- ScFe4As2 (P42/mnm): PBEsol stiffness matrix element C13 135.8 GPa, stiffness matrix element C33 195.3 GPa, stiffness matrix element C44 107.8 GPa, maximum site-projected spin moment 1.048 Bohr magnetons, isotropic Poisson ratio (VRH) 0.302, longitudinal acoustic velocity (polycrystalline average) 5.974 km/s
- KNaMoO2F4(1 0 0) surface (P4/nmm), 6.0 Å thick layer: BEEF-vdW (remark: doubtful: it includes the strain energy of another functional's geometry) γ_surf 0.26 J/m2
- chalcopyrite CdSiAs2 (I-42d): GLLB-SC electron band mass 0.07 m₀
- Mg2AgAlSe4 (I-42m): MACE-MPA-0 (machine-learned potential) GH 17.05 GPa, VRH-averaged elastic modulus E 45.77 GPa, stiffness matrix element C11 64.07 GPa, stiffness matrix element C12 41.12 GPa, stiffness matrix element C13 40.85 GPa, stiffness matrix element C33 61.05 GPa
- Sn2GeSi(0 1 0) surface (Pm), H-passivated thin film, t = 10.6 Å: r2SCAN conduction band minimum below the vacuum level 3.52 eV
- CsCl-type CoSi (Pm-3m), Ti substituting for Co, 25% Ti: v2-sregTM density of states N(E) averaged over approximately EF ± 0.4 eV 0.608 states/eV per atom, DOS spin polarization near EF -19.53 %, total spin magnetic moment of the cell 1.349 Bohr magnetons, maximum site-projected spin moment 0.536 Bohr magnetons
- MgCu2SiS4 (Pmn2_1), point defect Ir_Mg, 1 out of 4: LDA (remark: doubtful: it includes the strain energy of another functional's geometry) energy of substitution 4.73 eV
- AuCu4(1 1 0) surface (I4/mmm), 7.7 Å thick layer: r2SCAN density of states N(E) averaged over approximately EF ± 0.2 eV 0.284 states/eV per atom